DFT results

According to r2SCAN ΔSCF on r2SCAN+rVV10 geometries, a C atom (in C2H5Zn; bonded to 3 H and C) of reacted ZnEt2 (split into C2H5Zn (on O) and C2H5 (on Al)) on clean (0001)-oriented α-Al2O3 surface (surface coverage 0.73 nm⁻²) (remark: not checked against measurements; other products may be lower) has a core-level C 1s binding-energy shift (relative to C bonded to 3 H and C in gaseous ZnEt2) of 0.20 eV, an initial-state part of the C 1s shift (relative to C bonded to 3 H and C in gaseous ZnEt2) of 1.35 eV and a final-state (screening) part of the C 1s shift (relative to C bonded to 3 H and C in gaseous ZnEt2) of -1.15 eV.

At the r2SCAN-D4//ωB97X-D3(BJ) level, gaseous SiMe2(SiMe3) (name: dimethyl(trimethylsilyl)silicon) (remark: not checked against measurements) shows an ionisation energy (vertical) of 6.95 eV, an adiabatic ionization energy of 6.17 eV, a vertical electron affinity (VEA) of 0.36 eV, an adiabatic EA of 0.95 eV and a vertical detachment energy of the anion of 1.50 eV.

At the r2SCAN level, an O atom (bonded to 1 In, 1 Ga and 2 Zn; 3.00 Å from the defect) at interstitial H (charge +1; as a hydroxyl; nearest metals Zn at 2.3 Å, Ga at 2.5 Å, Zn at 2.6 Å, Ga at 2.7 Å and Zn at 3.4 Å) in amorphous InGaZnO4 (remark: not checked against measurements; a learned potential made the glass; without the cell's charged background, about 0.2 eV higher per unit of positive charge; with the core hole its sign may differ) shows an initial-state chemical shift of the O 1s binding energy from its mean in the defect-free film of -0.03 eV and an O 1s BE shift (initial state only, same atom, defective minus pristine) of 0.19 eV.

At the r2SCAN+rVV10//rev-vdW-DF2 level, the reaction HCl* → Cl* + H* on Mo/Si-terminated tetragonal MoSi2(110) (remark: the same calculation in rev-vdW-DF2 missed its lab check; the saddle is mainly another motion than the bond's breaking) shows an intrinsic activation energy of the surface step, from the adsorbed reactant of 0.03 eV and an ETS relative to the gas-phase reactant of -0.52 eV.

According to HSE06-D3(BJ)//r2SCAN+rVV10, the reaction Zr* + F* + Si(CH3)3(OCH3)(g) → Zr(OCH3)* + SiF(CH3)3(g) at a top Zr atom (originally bonded to 6 F) on β-ZrF4 (100) facet (1.54 nm² slab cell) (remark: not checked against measurements) has an energy of reaction for ligand uptake of -0.61 eV.

At the transition-state theory on ωB97M-V//r2SCAN+rVV10 level, the reaction [C6H5N]H* + HfCl4 → [C6H5N]HfCl3* + HCl at a full inhibitor layer of aniline (bound by aniline → C6H6N* + H*; 1.4 per nm²) on dried amorphous SiO2, with strained, exposed Si and 1.4 free OH per nm² (1.45 nm² cell, gas at 10 Pa) (remark: not checked against measurements; from a constrained structure, not a true saddle; one patch of a glass that a learned potential made; the slab has a lower form; with estimated vibrations) shows a log10 of net reaction events per site per second at 150 °C, disregarding competing reactions of -8.2, a log10 of net reaction events per site per second at 250 °C, disregarding competing reactions of -5.0 and a log10 of net reaction events per site per second at 350 °C, disregarding competing reactions of -4.3.

According to transition-state theory on rev-vdW-DF2//r2SCAN+rVV10, the reaction Ru(EtCp)2 → C14H17Ru* + H* (by C-H scission, and then H2O leaves to the gas; Ru(EtCp)2 = bis(ethylcyclopentadienyl)ruthenium) at a full inhibitor layer of aniline (bound by aniline + OH* → C6H6N* + H2O; 4.2 per nm²), less one molecule per cell, on Cu2O(100) with 5.6 bridging OH/nm² (model of native copper oxide) (1.43 nm² supercell, gas pressure 10 Pa) (remark: not checked against measurements; an unconfirmed saddle; with estimated vibrations) has an Arrhenius activation energy of the reaction from the adsorbed state at 250 °C of 1.40 eV, a log10 of the first-order rate constant for reaction of the adsorbed species, in s⁻¹, at 250 °C of -1.1, a lg(k_rev/s⁻¹), T = 250 °C of 10.4 and a log10 of the probability of reaction per gas-surface collision at 250 °C of -16.0.

At the ωB97M-V//ωB97X-D3(BJ) level, the gas-phase dissociation NbO(OMe)3⁺ → NbO(OMe)2⁺ + OCH3 (remark: not checked against measurements) shows a ΔE of dissociation at 0 K of 2.19 eV.

At the HSE06 level, the copper interstitial in monoclinic HfO2 (P2_1/c, no. 14) (charge +2, spin 1/2, about Ci symmetry, nucleus: Hf with 7 O at 2.03 to 2.25 Å, 3.78 Å from the atom with the most spin, mean of 2 alike) shows a Voronoi atomic spin population ρ of 0.002 electrons and a d-orbital spin population in the atom's PAW sphere of 0.002 electrons.

At the PBEsol on r2SCAN geometries level, sodium interstitial in amorphous Ta50C25N25 (starting positions at the largest voids, after relaxation, mean over sites) (remark: not checked against measurements; a learned potential made the glass; the glass settled further at some sites) shows a solution energy relative to bulk Na of 1.30 eV.

According to PBE0-D3(BJ)//ωB97X-D3(BJ), the IrF3⁺ + OH⁻ channel in the electron-impact ion-pair dissociation of gas-phase IrF3(OH) (remark: not checked against measurements; includes a large, rough spin-orbit shift; a ground state's spin is unsure) has a reaction threshold energy from thermochemistry at 0 K of 12.43 eV.

According to PBEsol on r2SCAN geometries, a tin substitutional on titanium in Si3Ti5 (P6_3/mcm, no. 193) (lowest-energy inequivalent site, rich limits bounded by the elemental phases or spontaneous vacancy formation, competing compounds not considered) (remark: not checked against measurements) has a solution energy of Sn under Ti-rich conditions, relative to bulk Sn of 1.97 eV and a solution energy of Sn under Si-rich conditions, relative to bulk Sn of 0.63 eV.